DFT results

Formula	System	Theory	Remark	Lower limit of log10 of the uptake rate on Ru(0001) over that on HfO2 (150 °C)	Lower limit of log10 of the uptake rate on Ru(0001) over that on HfO2 (250 °C)	Lower limit of log10 of the uptake rate on Ru(0001) over that on HfO2 (350 °C)	Upper limit of log10 of the uptake rate on Ru(0001) over that on HfO2 (150 °C)	Upper limit of log10 of the uptake rate on Ru(0001) over that on HfO2 (250 °C)	Upper limit of log10 of the uptake rate on Ru(0001) over that on HfO2 (350 °C)
clean Ru(0001) vs. amorphous HfO2 with 6.7 OH/nm²	initial uptake of tricarbonyl(trimethylenemethane)ruthenium after the inhibitor butanal (100 Pa; a layer with a one-molecule gap in each cell wherever it stays), under 10 Pa of precursor	transition-state theory on optB88-vdW//r²SCAN+rVV10 (no better than guessing on published processes)	r2SCAN+rVV10 missed its lab check on sticking probabilities; first steps on ideal surfaces, not a film's selectivity; one patch of a glass that a learned potential made; the limits are for a further step that takes 1 s or no time; this approach missed its lab check on selectivity; uptake on HfO2 is rough; uptake on Ru(0001) is rough	5.5	4.7	4.3	7.4	6.7	5.8